formula & case & theory & remark & result \\
\hline
bare Ru(0001) & N atom (in NH2; bonded to 2 H, and to 2 Ru of the surface) of the adsorbed product of the step NH3 → NH2* + H* (NH3 dissociates at a bond to H), coverage 0.99 per nm² & r2SCAN+rVV10 & the product may have lower forms & d(N–H) 1.02 Å; closest N–Ru contact distance to the surface 2.09 Å; maximum N–Ru bond distance to the substrate 2.11 Å; height relative to the topmost heavy atom of the surface before adsorption 1.7 Å \\
β-Si3N4(0001) with 6.0 NH2 and 6.0 NH per nm² & surface N atom (bonded to H and Si, and to Si of the adsorbate; donating an H bond to N; level with the adsorbate-free surface's top heavy atom) beside the adsorbed product of the step N-H* + Si(nPr)Cl3 → N-Si(nPr)Cl2* + HCl, coverage 0.67 per nm² & r2SCAN+rVV10 & the product may have lower forms & d(N–H) 1.04 Å; d(N–Si) 1.74 Å; length of the N-Si bond to the adsorbed species 1.68 Å; H···N distance of the donated hydrogen bond 1.82 Å \\
amorphous SiO$_2$ with 4.1 OH groups/nm² & N atom (in C11H24N3Zr; bonded to H, 2 C and Zr; donating an H bond to O) of reacted ZrCp(NMe2)3 (turned into C11H24N3Zr (with H from the slab, on O)), coverage = 0.69/nm2 & r2SCAN+rVV10 & one small patch, and a learned potential made the glass; the surface is metastable, as it has a lower form; other products may be lower & d(N–H) 1.02 Å; d(N–C) 1.47 Å; d(N–Zr) 2.58 Å; H···O distance of the donated hydrogen bond 2.14 Å; height relative to the topmost heavy atom of the surface before adsorption 0.5 Å \\
pristine α-Al$_2$O$_3$(0001) & N atom (bonded to 2 H and N, and to Al of the surface) of intact adsorbed N2H4, coverage = 0.73/nm2 & r2SCAN+rVV10 & - & d(N–H) 1.02 Å; bond distance R(N–N) 1.48 Å; adsorbate–surface N–Al bond length 1.96 Å; height relative to the topmost heavy atom of the surface before adsorption 2.2 Å \\
NH$_2$/H-terminated GaN(10$\bar{1}$0) (one NH$_2$ on each top-layer Ga, one H on each top-layer N) & surface N atom (bonded to H and 3 Ga; donating an H bond to N; 1.8 Å below the surface's top heavy atom; one of 6 alike) & r2SCAN+rVV10 & - & d(N–H) 1.03 Å; shortest N–Ga bond length 1.94 Å; maximum N–Ga bond length 1.96 Å; H···N distance of the donated hydrogen bond 2.28 Å \\
bare Ir(111) & N atom (bonded to 2 H and N, and to Ir of the surface; one of 2 alike) of intact adsorbed N2H4, coverage 0.98 per nm² & r2SCAN+rVV10 & - & d(N–H) 1.02 Å; bond distance R(N–N) 1.48 Å; adsorbate–surface N–Ir bond length 2.14 Å; height relative to the topmost heavy atom of the surface before adsorption 2.1 Å \\